DFT results

layered hexagonal (held flat) Al0.75Sc0.25N with Ga on 16.7% of the cation sites, clamped to the wurtzite phase's (0001) plane at +1% biaxial strain, one quasi-random Al28Sc12Ga8N48 cell
functional: r2SCAN
remark: the same calculation in HSE06 missed its lab check
theoretical VBM–CBM gap (counting any defect levels): 2.22 eV

Ce-doped m-Hf0.5Zr0.5O2 (P21/c), 12.5 cat% Ce, in-plane lattice fixed to the polar phase's (001) plane at 0% biaxial strain, most stable orientation of this phase, one Hf14Zr14Ce4O64 special quasirandom structure
functional: r2SCAN+rVV10
remark: not checked against measurements
theoretical VBM–CBM gap (counting any defect levels): 2.49 eV

Hf0.5Zr0.5O2:Ce (Pca2₁, Ce on 6.25% of cation sites), ε = -3% (biaxial), (111) film, Hf15Zr15Ce2O64 SQS supercell, uniform P reversal along the tetragonal-mediated path
functional: HSE06 on r2SCAN+rVV10 geometries
theoretical VBM–CBM gap (at the transition state): 4.29 eV

wurtzite-type GaN with calcium substituted on 8.33% and titanium on 8.33% of the cation sites, (0001) layer biaxially strained by -2%, one Ga40Ca4Ti4N48 quasirandom cell, no configurational averaging
functional: HSE06 on r2SCAN+rVV10 geometries
remark: this method missed its lab check
theoretical VBM–CBM gap (counting any defect levels): 2.94 eV

perovskite SrTiO3 with 4 Zr for Ti in 8 formula units, one quasi-random cell, stress-free, space group Cc
functional: DD-PBE0 on r2SCAN+rVV10 geometries
remark: not checked against measurements
theoretical VBM–CBM gap: 4.36 eV

P42/nmc Hf0.5Zr0.5O2 containing 6.25 cation% Al, 6.25 cation% Gd and compensating vacancies on 3.12% of O sites, fully relaxed, single Hf14Zr14Al2Gd2O62 SQS
functional: PBEsol
remark: not checked against measurements; the tetragonal cell is distorted, and is tetragonal only on average; 4f levels left out
theoretical VBM–CBM gap (counting any defect levels): 3.98 eV

wurtzite AlN with In on 25% of the cation sites, with the dopants confined to every second basal plane, stress-free, Al36In12N48 cell
functional: HSE06
remark: this method missed its lab check
theoretical VBM–CBM gap (counting any defect levels): 3.34 eV

a 5-layer stack of WS2 in AbA BcB CbC BaB AbA stacking, sites lettered from the bottom, anions in capitals
functional: optB86b-vdW
remark: not checked against measurements
theoretical VBM–CBM gap: 1.09 eV